{"compound": "CdCs2AsH", "space_group": "P2_1/m", "method": "HSE06", "computed band gap [eV]": 2.08}
{"compound": "CuCaO2", "space_group": "Cmmm", "system": "(010) biaxial strain, ε = -3%", "method": "PBEsol", "density of states within about 0.2 eV of the Fermi level [states/eV per atom]": 0.269, "energy relative to the unstrained cell [meV/atom]": 18.82, "mean in-plane stress, positive in tension [GPa]": -9.192}
{"compound": "CsF", "space_group": "Fm-3m", "system": "on the lattice of TlF", "method": "HSE06", "computed band gap [eV]": 6.98, "experiment": "unstrained CsF (rock salt, Fm-3m): band gap = 9.8 eV (mostly low-temperature values)"}
{"compound": "InHfSc", "space_group": "P4/nmm", "method": "PET-MAD-S 1.6 (machine-learned potential)", "remark": "without LO-TO splitting", "highest zone-center phonon frequency [cm-1]": 181}